Calculated properties

compound	symmetry	method	Ti 3d projected DOS at the Fermi level (states/eV per Ti atom)	Ni 3d projected DOS at the Fermi level (states/eV per Ni atom)	Ga 4s projected DOS at the Fermi level (states/eV per Ga atom)	Ga 4p projected DOS at the Fermi level (states/eV per Ga atom)
TiNi4Ga3	P4/mmm	r2SCAN	0.96	0.55	0.052	0.25